Simulation summary

junction between β-Ga0.5Al1.5O3 and β-Ga1.25Al0.75O3, (001) orientation, at the in-plane lattice constant of β-Ga1.25Al0.75O3 by a dielectric-dependent hybrid with spin–orbit coupling (remark: this method failed a lab check: barrier for holes) -> E_v(β-Ga0.5Al1.5O3) - E_v(β-Ga1.25Al0.75O3) -0.225 eV
junction between sodium tantalate and Bi0.5La0.5AlO3, (001) orientation, at the in-plane lattice constant of Sr0.5Pb0.5GeO3 by a dielectric-dependent hybrid with spin–orbit coupling -> E_v(NaTaO3) - E_v(Bi0.5La0.5AlO3) -0.543 eV, computed E_g(NaTaO3) 4.49 eV, computed E_g(Bi0.5La0.5AlO3) 4.26 eV
junction between potassium tantalate and sodium tantalate, (001) orientation, at the in-plane lattice constant of K0.5Ag0.5TaO3 by a dielectric-dependent hybrid with spin–orbit coupling -> E_v(KTaO3) - E_v(NaTaO3) -0.00474 eV, computed E_g(KTaO3) 3.81 eV, computed E_g(NaTaO3) 4.17 eV
junction between strontium stannate and strontium titanate, (001) orientation, at the in-plane lattice constant of SrSn0.5Ti0.5O3 by a dielectric-dependent hybrid with spin–orbit coupling -> E_v(SrSnO3) - E_v(SrTiO3) -1.02 eV, computed E_g(SrSnO3) 4.59 eV, computed E_g(SrTiO3) 3.39 eV
junction between zinc oxide and Zn0.9375Cd0.0625O, (0001) orientation, at the in-plane lattice constant of ZnO by HSE06 with spin–orbit coupling (remark: this method failed a lab check: barrier for holes) -> E_v(ZnO) - E_v(Zn0.9375Cd0.0625O) -0.0395 eV
junction between β-Ga1.75In0.25O3 and β-Ga2O3, (001) orientation, at the in-plane lattice constant of β-AlIn0.25Ga0.75O3 by a dielectric-dependent hybrid with spin–orbit coupling (remark: this method failed a lab check: barrier for holes) -> E_v(β-Ga1.75In0.25O3) - E_v(β-Ga2O3) 0.0119 eV
junction between Y0.5La0.5ScO3 and NaNb0.25Ta0.75O3, (001) orientation, at the in-plane lattice constant of SrTiO3 by a dielectric-dependent hybrid with spin–orbit coupling -> E_v(Y0.5La0.5ScO3) - E_v(NaNb0.25Ta0.75O3) 0.440 eV, computed E_g(Y0.5La0.5ScO3) 6.37 eV, computed E_g(NaNb0.25Ta0.75O3) 4.07 eV
MgS/Ge on Ge(110) by HSE06 with spin–orbit coupling -> E_v(MgS) - E_v(Ge) -3.32 eV, computed E_g(MgS) 4.53 eV, computed E_g(Ge) 0.716 eV
junction between calcium zirconate and BaGe0.75Hf0.25O3, (001) orientation, at the in-plane lattice constant of SrSnO3 by a dielectric-dependent hybrid with spin–orbit coupling -> E_v(CaZrO3) - E_v(BaGe0.75Hf0.25O3) -0.250 eV, computed E_g(CaZrO3) 6.10 eV, computed E_g(BaGe0.75Hf0.25O3) 3.51 eV
junction between PbGe0.25Zr0.75O3 and Y0.5La0.5LuO3, (001) orientation, at the in-plane lattice constant of SrZr0.25Sn0.75O3 by a dielectric-dependent hybrid with spin–orbit coupling -> E_v(PbGe0.25Zr0.75O3) - E_v(Y0.5La0.5LuO3) 0.109 eV, computed E_g(PbGe0.25Zr0.75O3) 3.13 eV, computed E_g(Y0.5La0.5LuO3) 6.44 eV